{"compound": "elementary step CH₃CH₂OH* → CH₂CH₂OH* + H* on Cl-covered Ru(0001) with 5.9 preadsorbed Cl atoms per nm²", "system": "1.02 nm² cell", "method": "RPBE//rev-vdW-DF2", "remark": "the barrier may be too high, as the path starts above the reactants' lowest state; any barrier to entering the layer is left out", "Ea,app (from the gas-phase reactant) [eV]": 1.11}
{"compound": "CO_ads → C_ads + O_ads on Mo(110) (F precoverage = 10.7 nm⁻²)", "system": "1.12 nm² cell", "method": "rev-vdW-DF2", "remark": "this method missed its lab check on clean surfaces' barriers; the layer has a lower arrangement that the search missed; any barrier to entering the layer is left out", "Ea,app (from the gas-phase reactant) [eV]": -0.46}